Simulation summary

Q: What does G0W0 from r2SCAN, with spin-orbit coupling where it matters, at 300 K give for AgGaGeSe4 (I-4)?
A: The p-type DOS effective mass md* at the G₀W₀ level is 2.06 m_0.

Q: What does G0W0 from r2SCAN, with spin-orbit coupling where it matters, at 300 K give for GaAl3N4 (Pmn21)?
A: The p-type DOS effective mass md* at the G₀W₀ level is 1.87 m_0.

Task: estimate the G0W0 from r2SCAN, with spin-orbit coupling where it matters, at 300 K result for chalcopyrite AgInS2 (I-42d).
Answer: p-type DOS effective mass md* at the G₀W₀ level 0.72 m_0

Task: estimate the G0W0 from r2SCAN, with spin-orbit coupling where it matters, at 300 K result for ordered Ga0.5Al0.5N (P3m1).
Answer: p-type DOS effective mass md* at the G₀W₀ level 2.23 m_0

Task: estimate the G0W0 from r2SCAN, with spin-orbit coupling where it matters, at 300 K result for Bi2TiO5 (Cmc21).
Answer: p-type DOS effective mass md* at the G₀W₀ level 2.01 m_0

Task: estimate the G0W0 from r2SCAN, with spin-orbit coupling where it matters, at 300 K result for Zn(N3)2 (C2).
Answer: p-type DOS effective mass md* at the G₀W₀ level 2.41 m_0

Task: estimate the G0W0 from r2SCAN, with spin-orbit coupling where it matters, at 300 K result for BaMgO2 (P3121).
Answer: p-type DOS effective mass md* at the G₀W₀ level 11.34 m_0

Q: What does G0W0 from r2SCAN, with spin-orbit coupling where it matters, at 300 K give for ordered Mg0.5Zn0.5S (P-4m2)?
A: The p-type DOS effective mass md* at the G₀W₀ level is 2.12 m_0.

Q: What does G0W0 from r2SCAN, with spin-orbit coupling where it matters, at 300 K give for AgCdInS3 (Cm)?
A: The p-type DOS effective mass md* at the G₀W₀ level is 2.63 m_0.

Task: estimate the G0W0 from r2SCAN, with spin-orbit coupling where it matters, at 300 K result for Bi2GeO5 (Cmc21).
Answer: p-type DOS effective mass md* at the G₀W₀ level 2.54 m_0